DFT results

copper indium telluride (CuInTe2) in I-42d, #122, -1.5% (110) biaxial strain
functional: DFT-PBEsol
lowest ω_opt(Γ) (< 0 if imaginary): 45.83 cm⁻¹

GdCuO2 in P6_3/mmc, #194, -1% (0001) biaxial strain
functional: DFT-r2SCAN
remark: without LO-TO splitting
highest Γ-point phonon frequency: 728 cm⁻¹

Rb4ClBr3 in Pm-3m, #221
functional: optB88-vdW
lowest ω_opt(Γ) (< 0 if imaginary): 28.74 cm⁻¹

Mg2LaAs2 in P-3m1
functional: DFT-PBEsol
mean atomic volume: 23.6 A^3/atom

Y3Ru2Ni in P4/mmm, #123
functional: rMGGAC
calculated E_g: 0.00 eV

PbCd3S4 in Cm, #8, +2% (100) biaxial strain
functional: DFT (LDA)
calculated E_g: 0.79 eV

RaSnF6 in R-3, #148
functional: DFT-PBEsol
lowest ω_opt(Γ) (< 0 if imaginary): 70.38 cm⁻¹
one-third of the trace of the high-frequency dielectric tensor: 2.468
directionally averaged long-wavelength refractive index: 1.571
optical anisotropy Δn (n_e − n_o): 0.034

Be2CdHgTe4 in I-4, #82
functional: DFT-r2SCAN
remark: without LO-TO splitting
highest Γ-point phonon frequency: 446 cm⁻¹

Mg2Cd2HgSe5 in Imm2, #44
functional: PBEsol+D3
mean atomic volume: 26.5 A^3/atom

V5Ni in Cmmm, #65, at 6 GPa
functional: DFT (LDA)
density of states within about 0.2 eV of the Fermi energy: 1.132 states/eV per atom

Au3Ag2 in I4/mmm
functional: mBEEF
remark: doubtful: it includes the strain energy of another functional's geometry
ΔH_f: -0.07 eV atom⁻¹

MgPt5 in Cmmm, -0.75% uniaxial strain along [100]
functional: HISS
calculated E_g: 0.00 eV

GaSbSe4 in P-42c, #112
functional: optB88-vdW
remark: without LO-TO splitting
highest Γ-point phonon frequency: 272 cm⁻¹

lithium bismuthide (Li3Bi) in P6_3/mmc, #194
functional: GAM
calculated E_g: 0.00 eV
lab value: Li3Bi (Fm-3m): band gap 0.7 eV (thermal gap)

orthorhombic indium monosulfide in Pnnm, #58
functional: DD-r²SCANH
calculated E_g: 1.71 eV
lab value: band gap 2.07 eV (orthorhombic, 4.2 K)

PbOsF6 in R-3
functional: DFT-r2SCAN
remark: doubtful: the run may have ended in a false, metastable or unconverged electronic or spin state
ΔH_f: -2.11 eV atom⁻¹